DFT results

PBEsol gives trigonal ZnGeN₂ (P3m1) a formation energy from the elements of -0.1 eV per atom.
r2SCAN+SOC predicts that rhombohedral tantalum niobium hafnium carbide TaNb₂HfC₃ (R3m) (remark: doubtful: it includes the strain energy of another functional's geometry) has a formation energy from the elements of -0.7 eV per atom.
optB88-vdW gives hexagonal MgLa₂P₂Te (P-6m2) a formation energy from the elements of -1.1 eV per atom.
SevenNet-0 (machine-learned potential) predicts that orthorhombic hafnium zirconium titanium oxide HfZr₂TiO₈ (C222) has a formation energy from the elements of -3.3 eV per atom.
rSCAN predicts that monoclinic HfZr₃C₂N₂ (Cm) (remark: doubtful: it includes the strain energy of another functional's geometry) has a formation energy from the elements of -1.6 eV per atom.
LDA gives rhombohedral cadmium mercury zinc sulfide CdHgZn₃S₅ (R3m) (remark: doubtful: it includes the strain energy of another functional's geometry) a formation energy from the elements of -0.7 eV per atom.
r²SCAN gives Nb2N3 (P-3m1) (remark: doubtful: it includes the strain energy of another functional's geometry) a formation energy from the elements of -0.9 eV per atom.
SevenNet-l3i5 (machine-learned potential) gives rhombohedral Sn₅Ge₄C (R3m) a formation energy from the elements of 0.3 eV per atom.
MACE-MPA-0 (machine-learned potential) gives tetragonal ordered NiSi₀.₂₅Ge₀.₇₅ (I4mm) a formation energy from the elements of -0.2 eV per atom.
PBE+D3 predicts that cubic GaP (remark: doubtful: it includes the strain energy of another functional's geometry) has a formation energy from the elements of -0.5 eV per atom. Experimentally, GaP (F-43m) has a formation enthalpy of -102.5 kJ/mol, or -0.5312 eV/atom (cubic, 298 K).
r²SCAN predicts that RuRh3 (P63/mmc) (remark: doubtful: it includes the strain energy of another functional's geometry) has a formation energy from the elements of 0.0 eV per atom.
PBE gives orthorhombic lithium tin carbide Li₃SnC₂ (Imm2) a formation energy from the elements of 0.4 eV per atom.